At the PBE+D3(BJ) level, triclinic YTaBr₇Cl (P1) shows a mass density of 4.475 g/cm3, a mean nearest-neighbor separation of 2.535 angstrom, a cell parameter a of 6.501 angstrom, a unit-cell parameter b of 6.549 angstrom, a unit-cell parameter c of 7.788 angstrom and a ⟨dNN⟩ for Cl of 2.402 angstrom.